the reaction SiCl2F* → SiClF* + Cl* on Si/Ti-terminated Ti5Si3(0001); rev-vdW-DF2 (remark: the program warned about an electronic state); Si-Cl separation at the saddle point for the dissociating bond: 2.86 Å; ν_imag of the transition state (magnitude, slab frozen): 21 cm⁻¹; total net Bader charge of the adsorbed species in the TS geometry: -1.02 e; ZPE correction to E_a,fwd: -0.02 eV